Simulation summary

crystal; system; functional; r_min(V–O), charge state q = -2 [Å]; distance of the V atom from the lattice site, charge -2 [Å]
hafnon (hafnium silicate); vanadium substitutional on Si; HSE06; 1.89; 0.00